DFT results

At the r²SCAN level, an O atom (bonded to 1 In and 2 Ga; 2.61 Å from the defect) at an O vacancy holding one H (charge +1; as H on metal; the missing O was bonded to 2 In, 1 Ga and 1 Zn; nearest metals In at 2.0 Å, Zn at 2.1 Å, Ga at 2.2 Å, In at 2.8 Å and Zn at 3.2 Å) in non-crystalline InGaZnO4 (remark: not checked against measurements; a learned potential made the glass; without the cell's charged background, about 0.2 eV higher per unit of positive charge; with the core hole its sign may differ) shows an initial-state ΔBE(O 1s) vs. the O mean in the defect-free film of -0.14 eV and an O 1s binding energy shift in the initial-state approximation, relative to the same atom without the defect of 0.41 eV.